Simulation summary

compound & symmetry & theory & result \\
\hline
Fe$_{2}$CoGe & P4/mmm, #123 & DFT (r2SCAN) & imaginary part of the dielectric constant due to interband transitions at 3 eV 11; imaginary part of the dielectric constant due to interband transitions at 5 eV 7.9 \\
Rb$_{2}$Se$_{3}$O$_{7}$ & P$\bar{1}$, #2 & r2SCAN shifted to the HSE06 gap & n(589 nm) at 20° from c 1.69; index of refraction at 589 nm along a principal axis tilted 20° from b 1.81; refractive index at 589 nm for light polarized at 16° to a 1.82 \\
Na2CeNpCl8 & P-1 & r2SCAN+U & Na-site V$_{zz}$ 0.47 ×10²¹ V/m²; asymmetry parameter of the electric field gradient at Na 0.77; size of the Na NMR quadrupolar coupling C$_{Q}$ 1.17 MHz; highest pure quadrupole resonance frequency of sodium 0.641 MHz \\
HgO & I4/mmm, #139 & DFT (r2SCAN) & lightness in the CIE L*a*b* color space 60; CIELAB a* 0.00; CIELAB b* (+ yellow, − blue) 4; C*$_{ab}$ 4 \\
AuInAs$_{2}$ & P2/m, #10 & DFT (r2SCAN) & spectral extent of optical hyperbolicity 0.00 eV; mean imaginary part of the interband dielectric function from 800 to 2500 nm 40 \\
Cs$_{5}$PtO$_{2}$Se & P4/mmm, #123 & r2SCAN+rVV10 & energy separation to the next valence band of the same spin 0.24 eV \\
Li$_{3}$CuF$_{6}$ & Pna2$_{1}$, #33 & DFT (r2SCAN) & electron occupation of the 3d subshell per copper atom 8.7; DOS-weighted average of E − E$_{VBM}$ over occupied Cu 3d states -3.10 eV; electron occupation of the 2p subshell per fluorine atom 5.7; DOS-weighted average of E − E$_{VBM}$ over occupied F 2p states -1.90 eV \\
CaCuW2O8 & P-1 & r2SCAN+U & mean Bader effective charge Q$_{B}$ of Ca 1.67 e; mean Bader effective charge Q$_{B}$ of Cu 1.29 e; mean Bader effective charge Q$_{B}$ of W 3.15 e; mean Bader effective charge Q$_{B}$ of O -1.16 e \\